DFT results

Crystal  Case  Method  Remark  Change in energy once the other metal atoms can change sites [eV]
fivefold site on the (01$\bar{1}$2) surface of FeF$_{3}$  vacancy left by removing a top Fe atom (originally bonded to 5 F) and 3 F, 1.33 nm² slab cell  rev-vdW-DF2//r²SCAN+rVV10  not checked against measurements  -0.14